Calculated properties

At the r²SCAN level, Nb3Mo3SnSi (space group R3) shows an interband ε2 at 0.5 eV of 66, an interband ε2 at 0.75 eV of 61, an interband ε2 at 1 eV of 62, an interband ε2 at 1.25 eV of 49, an interband ε2 at 1.5 eV of 35 and an interband ε2 at 2 eV of 34.
According to r²SCAN, La2Zn6Ga3 (space group P-62m) has a bulk modulus of 74 GPa.
At the r²SCAN+U level, rhombohedral Pu7AsCl12 (space group R-3) shows a Pu 6d PDOS per atom integrated over occupied states of 1.2, a DOS-weighted average of E − EF over occupied Pu 6d states of -5.21 eV, a Pu 5f PDOS per atom integrated over occupied states of 5.8, a DOS-weighted average of E − EF over occupied Pu 5f states of -0.93 eV, an As 4s PDOS per atom integrated over occupied states of 1.3 and a DOS-weighted average of E − EF over occupied As 4s states of -10.97 eV.
According to r²SCAN+U, Cs3Mo4O4(PO4)3 (space group P1) has a magnetic moment per atom of 0.15 μ_B/atom.
At the r²SCAN+rVV10 level, orthorhombic RbPbBr3 (rubidium tribromoplumbate) (space group Cmcm) shows a ΔE(VB1–VB2) of 0.39 eV.
According to r²SCAN, monoclinic Ca8RhAg2 (space group C2/m) has a shortest Ca–Rh bond length of 2.75 angstrom and a shortest Ca–Ag bond length of 3.05 angstrom.
At the r²SCAN level, tetragonal CoNi9Zn2 (space group P4/mmm) shows a Co 3d partial density of states at the Fermi level per eV per Co atom of 0.88, a Ni 3d partial density of states at the Fermi level per eV per Ni atom of 0.58 and a Zn 3d partial density of states at the Fermi level per eV per Zn atom of 0.019.
According to r²SCAN, hexagonal TiNbSnC (space group P63mc) has a N(EF) with SOC of 0.60 per eV per atom.
According to r²SCAN+rVV10, Ac4Si2Cl3 (space group P-3m1) has a calculated band-gap energy (incl. SOC) of 0.00 eV.
According to r²SCAN+rVV10, triclinic C13H14F2N6O2 (space group P-1) has a ΔE(VB1–VB2) of 0.03 eV.
At the r²SCAN level, monoclinic ScSnF7 (space group P21/c) shows an electron effective mass along a direction 17° from the reciprocal axis c* of 1.1 m₀, an electron m* (∥ b) of 1.4 m₀ and an electron effective mass along a direction 17° from [100] of 1.6 m₀.
At the r²SCAN+U level, monoclinic Na2PbCuF6 (space group P21/c) shows an average atomic basin volume of sodium from Bader analysis of 8.4 Å^3, an average atomic basin volume of lead from Bader analysis of 21.6 Å^3, an average atomic basin volume of copper from Bader analysis of 9.4 Å^3 and an average atomic basin volume of fluorine from Bader analysis of 15.3 Å^3.
At the r²SCAN+rVV10 level, monoclinic USn4Se7 (space group Cm) shows a N(EF) with SOC of 0.34 per eV per atom.
According to r²SCAN, MnCoRhGe (space group F-43m) has a m(Mn) of 3.53 μB, a m(Co) of 1.38 μB, a m(Rh) of 0.30 μB and a m(Ge) of -0.05 μB.
At the r²SCAN level, cubic K4AgZn3F12 (space group Im-3m) shows a hull distance of 22 meV per atom, a cohesion energy of 3.68 eV/atom and a theoretical density of 4.07 g/cm^3.
At the HSE06 level, triclinic C18H34N4NiO14 (space group P-1) shows a calculated band-gap energy of 4.18 eV.